DFT results

Formula	System	Theory	Center-to-ligand Ru-Cl separation [Å]	r(Ru-N) [Å]	θ(Cl–Ru–Cl) [°]	∠Cl–Ru–N [°]
gaseous RuCl2(NH2)	name: amidodichlororuthenium	ωB97X-D3(BJ)	2.210	1.799	126	117